Calculated properties

formula & system & functional & remark & result \\
\hline
amorphous SiO2 with 4.1 OH per nm² & band of the wag of CH2 bonded to two C (one mode per cell) at the reacting site after the step O-H* + Si(nPr)Cl3 → O-Si(nPr)Cl2* + HCl, 1.5 nm² cell & r2SCAN+rVV10 & not checked against measurements; one small patch, and a learned potential made the glass; the product may have lower forms & IR band intensity per simulation cell (electric field along the surface normal) 0.9 km/mol \\
nickel at the Σ5 (210)[001] symmetric tilt grain boundary in fcc copper & one solute atom per 0.86 nm² & PBEsol & the same calculation in r2SCAN missed its lab check & segregation energy at the most stable site, relative to a substitutional site in bulk Cu (negative = favorable segregation) 0.01 eV \\